Simulation summary

* AgTeS2 in Pmn21, +2% biaxial strain parallel to (010), zero out-of-plane strain: HSE06 calculated bandgap energy 0.00 eV